Relaxed structures from a DFT study of SiHCl2 adsorbed on Si-terminated NbSi2(10-12) precovered with 11.7 F per nm²

They can include metastable forms and reference structures, such as a clean host or a free molecule. Learned potentials proposed many of the starting structures, and made any amorphous part.

A slab (Cl2F18HNb27Si61), relaxed in rev-vdW-DF2 with the first 45 atoms held:
109
Lattice="14.3393 0 0 -4.658 10.7008 0 0 0 25" pbc="T T F"
Si 10.837 1.617 6
Si 6.56 2.243 6.037
Si -0.275 5.184 6
Si 9.787 5.81 6.037
Si 2.952 8.751 6
Si -1.325 9.377 6.037
Si 13.782 0.504 6.487
Si 2.67 4.071 6.487
Si 5.897 7.638 6.487
Nb 8.364 0.541 6.881
Si 4.105 1.081 6.863
Nb 11.592 4.108 6.881
Si 7.332 4.648 6.863
Nb 0.479 7.674 6.881
Si 10.559 8.215 6.863
Nb 0.284 2.986 7.313
Nb 3.511 6.553 7.313
Nb 6.738 10.12 7.313
Nb 1.702 0.082 7.744
Nb 4.929 3.648 7.744
Nb 8.156 7.215 7.744
Si 9.119 3.031 7.763
Si -1.993 6.598 7.763
Si 1.234 10.165 7.763
Si 12.238 1.901 8.138
Si 1.126 5.468 8.138
Si 4.353 9.035 8.138
Si 6.803 2.023 8.588
Si 2.526 2.649 8.626
Si 10.03 5.59 8.588
Si 5.753 6.216 8.626
Si -1.082 9.157 8.588
Si 8.981 9.783 8.626
Si 9.748 0.911 9.076
Si -1.364 4.478 9.076
Si 1.863 8.045 9.076
Nb 4.331 0.947 9.47
Si 0.071 1.487 9.451
Nb 7.558 4.514 9.47
Si 3.298 5.054 9.451
Nb 10.785 8.081 9.47
Si 6.525 8.621 9.451
Nb 10.589 3.393 9.901
Nb -0.523 6.96 9.901
Nb 2.704 10.526 9.901
Nb 11.998 0.457 10.25
Nb 0.893 4.049 10.244
Nb 4.097 7.622 10.336
Si 5.085 3.439 10.364
Si 8.317 7.003 10.362
Si -2.813 10.569 10.39
Si 8.231 2.297 10.696
Si 11.455 5.871 10.691
Si 0.34 9.428 10.716
Si 1.746 6.604 11.142
Si 2.766 2.451 11.233
Si 12.856 3.05 11.221
Si 6 5.98 11.203
Si 4.968 10.158 11.25
Si 9.201 9.572 11.254
Si 5.745 1.372 11.638
Si 8.969 4.909 11.645
Si -2.145 8.485 11.708
Nb 3.54 4.921 12.021
Si 10.433 1.828 12.057
Si -0.651 5.434 12.131
Nb 6.734 8.431 12.073
Si 2.548 8.963 12.059
Nb 0.281 1.367 12.164
Nb 3.367 0.237 12.441
Nb 6.623 3.765 12.438
Nb 9.813 7.328 12.436
Si 12.271 0.432 12.809
Nb 8.013 0.824 12.825
Si 1.164 3.805 12.778
Nb 11.254 4.418 12.788
Nb 0.16 7.954 12.865
Si 4.495 7.226 13.022
Si 8.958 3.144 13.437
Si 1.053 10.312 13.357
Si -2.195 6.742 13.531
Si 1.779 6.017 13.672
Si 4.073 3.444 14.128
F 6.887 5.276 14.099
Si 7.274 6.943 14.108
Si 6.128 9.81 14.113
F 3.566 1.82 14.159
F 10.026 8.927 14.161
Si -3.782 10.531 14.171
F 5.696 3.04 14.4
F 12.586 3.652 14.378
F 8.919 6.638 14.43
F -2.138 10.146 14.396
F 4.636 10.579 14.414
Si -0.632 2.359 14.481
F 4.029 7.79 14.514
F 6.557 0.316 14.642
F 9.792 3.945 14.669
F 1.862 5.834 15.275
F 12.733 1.506 15.45
F 0.39 3.003 15.547
F 3.671 3.839 15.62
F 6.792 7.168 15.619
Cl 0.134 8.29 15.602
F 6.599 9.79 15.638
F 0.59 0.099 15.73
Si -1.772 7.312 15.763
H -2.638 8.289 16.472
Cl -1.49 5.672 16.95

A slab (Cl2F18HNb27Si61), relaxed in rev-vdW-DF2 with the first 45 atoms held:
109
Lattice="14.3393 0 0 -4.658 10.7008 0 0 0 25" pbc="T T F"
Si 10.837 1.617 6
Si 6.56 2.243 6.037
Si -0.275 5.184 6
Si 9.787 5.81 6.037
Si 2.952 8.751 6
Si -1.325 9.377 6.037
Si 13.782 0.504 6.487
Si 2.67 4.071 6.487
Si 5.897 7.638 6.487
Nb 8.364 0.541 6.881
Si 4.105 1.081 6.863
Nb 11.592 4.108 6.881
Si 7.332 4.648 6.863
Nb 0.479 7.674 6.881
Si 10.559 8.215 6.863
Nb 0.284 2.986 7.313
Nb 3.511 6.553 7.313
Nb 6.738 10.12 7.313
Nb 1.702 0.082 7.744
Nb 4.929 3.648 7.744
Nb 8.156 7.215 7.744
Si 9.119 3.031 7.763
Si -1.993 6.598 7.763
Si 1.234 10.165 7.763
Si 12.238 1.901 8.138
Si 1.126 5.468 8.138
Si 4.353 9.035 8.138
Si 6.803 2.023 8.588
Si 2.526 2.649 8.626
Si 10.03 5.59 8.588
Si 5.753 6.216 8.626
Si -1.082 9.157 8.588
Si 8.981 9.783 8.626
Si 9.748 0.911 9.076
Si -1.364 4.478 9.076
Si 1.863 8.045 9.076
Nb 4.331 0.947 9.47
Si 0.071 1.487 9.451
Nb 7.558 4.514 9.47
Si 3.298 5.054 9.451
Nb 10.785 8.081 9.47
Si 6.525 8.621 9.451
Nb 10.589 3.393 9.901
Nb -0.523 6.96 9.901
Nb 2.704 10.526 9.901
Nb 11.993 0.476 10.265
Nb 0.899 4.06 10.26
Nb 4.1 7.603 10.258
Si 5.1 3.435 10.369
Si 8.318 7.017 10.369
Si -2.818 10.578 10.386
Si 8.241 2.266 10.722
Si 11.459 5.879 10.691
Si 0.348 9.425 10.706
Si 1.74 6.583 11.113
Si 2.75 2.446 11.232
Si 12.855 3.072 11.235
Si 5.97 5.98 11.217
Si 4.96 10.173 11.245
Si 9.203 9.601 11.268
Si 5.783 1.358 11.648
Si 8.987 4.93 11.607
Si -2.154 8.497 11.702
Nb 3.551 4.896 12.015
Si 10.381 1.884 12.08
Nb 6.717 8.44 12.06
Si 2.629 8.958 12.149
Nb 0.287 1.399 12.165
Si -0.663 5.436 12.151
Nb 3.378 0.23 12.428
Nb 6.673 3.766 12.444
Nb 9.812 7.355 12.43
Si 12.252 0.499 12.82
Si 1.208 3.924 12.826
Nb 11.233 4.455 12.795
Si 4.424 7.351 12.843
Nb 8.029 0.791 12.935
Nb 0.175 7.963 12.851
Si 1.038 10.29 13.362
Si -2.19 6.782 13.529
Si 8.941 3.241 13.618
Si 2.162 6.423 13.667
Si 4.09 3.411 14.109
F 6.848 5.307 14.094
Si 7.205 6.975 14.104
Si 6.233 9.799 14.147
F 3.585 1.792 14.154
F 10.002 8.966 14.168
Si -3.779 10.561 14.173
F 5.713 3.017 14.4
F 12.568 3.7 14.393
F 8.847 6.728 14.44
F -2.143 10.138 14.383
F 4.645 10.308 14.442
Si -0.615 2.435 14.483
F 6.532 0.266 14.67
F 9.815 4.255 14.652
F 8.754 2.022 14.785
F 2.334 6.205 15.262
F 12.779 1.566 15.468
F 0.402 3.102 15.544
F 3.673 3.827 15.592
F 6.655 7.183 15.599
Cl 0.086 8.231 15.591
F 0.618 0.144 15.733
F 6.733 9.819 15.663
Si -1.851 7.318 15.783
H -2.689 8.323 16.489
Cl -1.617 5.687 16.993

A slab (Cl2F18HNb27Si61), relaxed in rev-vdW-DF2 with the first 45 atoms held:
109
Lattice="14.3393 0 0 -4.658 10.7008 0 0 0 25" pbc="T T F"
Si 10.837 1.617 6
Si 6.56 2.243 6.037
Si -0.275 5.184 6
Si 9.787 5.81 6.037
Si 2.952 8.751 6
Si -1.325 9.377 6.037
Si 13.782 0.504 6.487
Si 2.67 4.071 6.487
Si 5.897 7.638 6.487
Nb 8.364 0.541 6.881
Si 4.105 1.081 6.863
Nb 11.592 4.108 6.881
Si 7.332 4.648 6.863
Nb 0.479 7.674 6.881
Si 10.559 8.215 6.863
Nb 0.284 2.986 7.313
Nb 3.511 6.553 7.313
Nb 6.738 10.12 7.313
Nb 1.702 0.082 7.744
Nb 4.929 3.648 7.744
Nb 8.156 7.215 7.744
Si 9.119 3.031 7.763
Si -1.993 6.598 7.763
Si 1.234 10.165 7.763
Si 12.238 1.901 8.138
Si 1.126 5.468 8.138
Si 4.353 9.035 8.138
Si 6.803 2.023 8.588
Si 2.526 2.649 8.626
Si 10.03 5.59 8.588
Si 5.753 6.216 8.626
Si -1.082 9.157 8.588
Si 8.981 9.783 8.626
Si 9.748 0.911 9.076
Si -1.364 4.478 9.076
Si 1.863 8.045 9.076
Nb 4.331 0.947 9.47
Si 0.071 1.487 9.451
Nb 7.558 4.514 9.47
Si 3.298 5.054 9.451
Nb 10.785 8.081 9.47
Si 6.525 8.621 9.451
Nb 10.589 3.393 9.901
Nb -0.523 6.96 9.901
Nb 2.704 10.526 9.901
Nb 11.981 0.507 10.335
Nb 0.887 4.037 10.267
Nb 4.116 7.619 10.267
Si 5.102 3.446 10.393
Si 8.313 6.998 10.375
Si -2.799 10.557 10.369
Si 8.226 2.296 10.73
Si 11.45 5.865 10.686
Si 0.342 9.436 10.704
Si 4.971 10.192 11.13
Si 2.739 2.425 11.235
Si 12.845 3.038 11.245
Si 5.998 6.008 11.23
Si 1.746 6.613 11.221
Si 9.215 9.548 11.207
Si 8.971 4.911 11.626
Si 5.761 1.366 11.655
Si -2.144 8.471 11.694
Si 10.352 1.88 12.048
Nb 6.749 8.508 12.033
Nb 0.271 1.319 12.065
Nb 3.519 4.896 12.08
Si -0.721 5.408 12.076
Si 2.613 9.008 12.113
Nb 3.363 0.191 12.438
Nb 9.861 7.325 12.424
Nb 6.647 3.805 12.488
Si 1.161 4.063 12.848
Nb 11.215 4.426 12.803
Si 4.422 7.504 12.809
Nb 0.162 7.976 12.834
Nb 8.022 0.806 12.87
Si 12.346 0.168 12.992
Si 1.028 10.28 13.394
Si -2.112 6.74 13.546
Si 8.903 3.191 13.667
Si 5.104 9.739 13.72
F 3.607 1.73 14.098
Si -0.324 2.715 14.11
Si 4.007 3.384 14.106
Si 7.306 7.061 14.13
F 10.064 8.861 14.083
Si -3.892 10.532 14.085
F 6.776 5.447 14.168
Si 2.969 6.198 14.153
F 12.509 3.452 14.394
F 8.926 6.643 14.397
F 1.45 6.905 14.406
F -2.253 10.203 14.411
F 11.907 0.725 14.498
F 5.638 3.111 14.458
F 6.539 0.283 14.666
F 9.854 4.179 14.659
F 8.809 1.922 14.793
F 5.142 9.551 15.322
F 0.286 0.052 15.6
F 0.146 2.7 15.639
F 3.447 3.625 15.593
F 6.912 7.466 15.623
F 3.457 6.282 15.672
Si -1.78 7.285 15.821
Cl -0.219 8.671 16.048
H -2.967 7.869 16.499
Cl -1.197 5.574 16.793

A slab (F18Nb27Si60), relaxed in rev-vdW-DF2 with the first 45 atoms held:
105
Lattice="14.3393 0 0 -4.658 10.7008 0 0 0 25" pbc="T T F"
Si 10.837 1.617 6
Si 6.56 2.243 6.037
Si -0.275 5.184 6
Si 9.787 5.81 6.037
Si 2.952 8.751 6
Si -1.325 9.377 6.037
Si 13.782 0.504 6.487
Si 2.67 4.071 6.487
Si 5.897 7.638 6.487
Nb 8.364 0.541 6.881
Si 4.105 1.081 6.863
Nb 11.592 4.108 6.881
Si 7.332 4.648 6.863
Nb 0.479 7.674 6.881
Si 10.559 8.215 6.863
Nb 0.284 2.986 7.313
Nb 3.511 6.553 7.313
Nb 6.738 10.12 7.313
Nb 1.702 0.082 7.744
Nb 4.929 3.648 7.744
Nb 8.156 7.215 7.744
Si 9.119 3.031 7.763
Si -1.993 6.598 7.763
Si 1.234 10.165 7.763
Si 12.238 1.901 8.138
Si 1.126 5.468 8.138
Si 4.353 9.035 8.138
Si 6.803 2.023 8.588
Si 2.526 2.649 8.626
Si 10.03 5.59 8.588
Si 5.753 6.216 8.626
Si -1.082 9.157 8.588
Si 8.981 9.783 8.626
Si 9.748 0.911 9.076
Si -1.364 4.478 9.076
Si 1.863 8.045 9.076
Nb 4.331 0.947 9.47
Si 0.071 1.487 9.451
Nb 7.558 4.514 9.47
Si 3.298 5.054 9.451
Nb 10.785 8.081 9.47
Si 6.525 8.621 9.451
Nb 10.589 3.393 9.901
Nb -0.523 6.96 9.901
Nb 2.704 10.526 9.901
Nb 11.993 0.476 10.271
Nb 0.89 4.061 10.268
Nb 4.104 7.603 10.258
Si 5.095 3.422 10.383
Si 8.332 7.019 10.392
Si -2.817 10.575 10.395
Si 8.237 2.265 10.725
Si 11.455 5.898 10.696
Si 0.339 9.444 10.693
Si 1.755 6.573 11.115
Si 2.749 2.437 11.24
Si 5.966 5.971 11.226
Si 4.959 10.171 11.246
Si 12.832 3.075 11.253
Si 9.205 9.579 11.279
Si 8.99 4.908 11.594
Si 5.762 1.315 11.678
Si -2.191 8.489 11.688
Nb 3.544 4.899 12.026
Si 10.383 1.89 12.094
Si -0.696 5.414 12.083
Nb 6.702 8.431 12.065
Si 2.604 8.969 12.126
Nb 0.272 1.399 12.165
Nb 3.375 0.211 12.454
Nb 6.679 3.748 12.45
Nb 9.863 7.33 12.487
Si 12.246 0.482 12.827
Si 1.218 3.938 12.839
Nb 11.228 4.527 12.833
Si 4.389 7.344 12.847
Nb 0.139 7.932 12.753
Nb 8.01 0.779 12.928
Si 1.012 10.203 13.461
Si 8.938 3.215 13.634
Si -2.017 6.869 13.593
Si 2.092 6.49 13.737
Si 4.083 3.409 14.118
F 6.839 5.291 14.094
Si 7.177 6.964 14.108
F 3.573 1.793 14.164
F 10.01 8.942 14.172
Si 6.216 9.788 14.15
Si -3.799 10.55 14.188
F 5.705 3.009 14.403
F 12.596 3.787 14.413
F 8.828 6.712 14.424
F -2.169 10.163 14.413
F 4.631 10.302 14.44
Si -0.636 2.468 14.479
F 9.818 4.251 14.642
F 6.566 0.266 14.68
F 8.751 2.018 14.808
F 2.33 6.265 15.321
F 12.707 1.616 15.428
F 0.394 3.078 15.557
F 3.668 3.84 15.596
F 6.642 7.165 15.607
F 0.53 0.143 15.729
F 6.716 9.81 15.665
